Computed values

tetragonal spinel Cr₂FeO₄ | r2SCAN+U | elastic tensor component C11: 302 GPa | elastic tensor component C12: 111 GPa | elastic tensor component C13: 158 GPa | elastic tensor component C33: 286 GPa | elastic tensor component C44: 93.2 GPa | elastic tensor component C66: 39.3 GPa
thortveitite-type Mn₂P₂O₇ | r2SCAN+U | elastic tensor component C11: 229 GPa | elastic tensor component C12: 66.5 GPa | elastic tensor component C13: 89.2 GPa | elastic tensor component C22: 191 GPa | elastic tensor component C23: 115 GPa | elastic tensor component C33: 183 GPa
AgBa₂TeO₆ (I4/m) | DFT (r2SCAN) | elastic tensor component C11: 199 GPa | elastic tensor component C12: 78.8 GPa | elastic tensor component C13: 80.6 GPa | elastic tensor component C33: 122 GPa | elastic tensor component C44: 31.7 GPa | elastic tensor component C66: 46.4 GPa
BaPdZn (P63/mmc) | DFT (r2SCAN) | elastic tensor component C11: 78.1 GPa | elastic tensor component C12: 50.6 GPa | elastic tensor component C13: 32.2 GPa | elastic tensor component C33: 56.3 GPa | elastic tensor component C44: 21.5 GPa
CoPdTe4 (P2/m) | r2SCAN+rVV10 | elastic tensor component C11: 57.3 GPa | elastic tensor component C12: 34.5 GPa | elastic tensor component C13: 31.9 GPa | elastic tensor component C22: 124 GPa | elastic tensor component C23: 52.3 GPa | elastic tensor component C33: 137 GPa
ZnPt₂Nb (P4/mmm) | DFT (r2SCAN) | elastic tensor component C11: 384 GPa | elastic tensor component C12: 103 GPa | elastic tensor component C13: 172 GPa | elastic tensor component C33: 294 GPa | elastic tensor component C44: 119 GPa | elastic tensor component C66: 72.1 GPa
KNiH₉C₂O₁₀ (P-1) | r2SCAN+U | elastic tensor component C11: 57.7 GPa | elastic tensor component C12: 33.2 GPa | elastic tensor component C13: 28.3 GPa | elastic tensor component C22: 92.3 GPa | elastic tensor component C23: 40.4 GPa | elastic tensor component C33: 56.2 GPa
ScNd₂Si₂ (P4/mbm) | DFT (r2SCAN) | elastic tensor component C11: 141 GPa | elastic tensor component C12: 39.9 GPa | elastic tensor component C13: 53.8 GPa | elastic tensor component C33: 133 GPa | elastic tensor component C44: 75.3 GPa | elastic tensor component C66: 50.8 GPa